a fit to the RPA's screening (on r2SCAN's bands) gives AlO₄P (I4̄3m, cubic) a reciprocal screening length of 1.23 Å⁻¹.
a fit to the RPA's screening (on r2SCAN's bands) gives ilmenite-type GeMgO₃ (R3̄, rhombohedral) a reciprocal screening length of 1.49 Å⁻¹.